Calculated properties

Calculations on CH3C(CH)O adsorbed on Ni(111) with rev-vdW-DF2 yield a shortest C–Ni bond length between adsorbate and surface of 1.95 Å, a shortest O–Ni bond length between adsorbate and surface of 1.93 Å, a length of the longest C-H bond within the adsorbed species of 1.12 Å, a maximum C-C bond length within the adsorbate of 1.50 Å and an intramolecular C–O bond length of the adsorbed species of 1.28 Å.